First-principles data

the reaction Al(N(CH3)2)(acac)* → Al(acac)* + N(CH3)2* on Al/Ir-terminated IrAl(110), acac: acetylacetonate by r2SCAN+rVV10//rev-vdW-DF2 (remark: the same calculation in rev-vdW-DF2 missed its lab check) -> transition-state energy relative to the adsorbed reactant 1.14 eV
surface reaction CCCHCC_ads → CCCCC_ads + H_ads on CoAl(110), Al/Co termination by optB88-vdW//rev-vdW-DF2 (remark: the same calculation in rev-vdW-DF2 missed its lab check) -> transition-state energy relative to the adsorbed reactant 1.70 eV
decomposition of adsorbed SiClF$_{2}$ to adsorbed SiClF and adsorbed F on the silicon-terminated (10-11) face of hexagonal MoSi$_{2}$ by RPBE//rev-vdW-DF2 -> transition-state energy relative to the adsorbed reactant 0.06 eV
Al$_{0.67}$Sc$_{0.33}$N (wurtzite), Ga content 8.33% of cation sites, (0001) film at -2% biaxial strain, one quasi-random Al28Sc16Ga4N48 cell by r2SCAN+rVV10 -> effective coordination number of aluminum 4.0, mean Al bond length 1.893 Å, effective coordination number of scandium 4.0, mean Sc bond length 2.057 Å, effective coordination number of gallium 4.0, mean Ga bond length 1.945 Å
reaction MoH2Cp2* + H* → MoHCp2* + H2* on Mo(110) precovered with 4.6 H per nm², 1.75 nm² cell by harmonic transition-state theory on rev-vdW-DF2 (remark: this method missed its lab check on clean surfaces' barriers; only an estimate, as no saddle converged; may be too fast, as any rise to the separated fragments isn't counted) -> log10 k$_{fwd}$ (s⁻¹ per site, unit coverages) at 200 °C -11.9, log10 k$_{fwd}$ (s⁻¹ per site, unit coverages) at 300 °C -7.5, log10 k$_{fwd}$ (s⁻¹ per site, unit coverages) at 400 °C -4.4
Zr(NEtMe)4 adsorbed on α-quartz SiO2(0001) with 9.7 geminal silanols per nm², coverage 0.70 per nm², intact by RPBE-D3//r2SCAN+rVV10 (remark: the same calculation in r2SCAN+rVV10 missed its lab check; at best metastable, as a reacted form is lower in r2SCAN+rVV10) -> adsorption energy E$_{ads}$ (negative = exothermic) -0.75 eV
AlIn$_{3}$As$_{4}$ (No. 215), In-site Ru, an ordered alloy, with the pure elements as reservoirs by HSE06 (remark: a lower state may be missing; a hybrid suits this metal reservoir poorly; not checked against measurements) -> E$_{form}$ (E$_{F}$ at midgap) 1.85 eV, most stable charge state with the Fermi level at midgap 1 e, energy of formation for net charge +1 with the electron chemical potential at the VBM 1.33 eV, energy of formation for net charge 0 with the electron chemical potential at the VBM 1.92 eV, energy of formation for net charge -1 with the electron chemical potential at the VBM 2.93 eV
C$_{3}$H$_{6}$NO$_{2}$⁻ dissolved in water, singlet; ligand, in any protonation state: β-alaninate by ωB97M-V/SMD//B3LYP-D4 with no outer waters -> IAO partial charge of the most negatively charged donor atom -0.79 e, maximum hydrogen IAO charge 0.297 e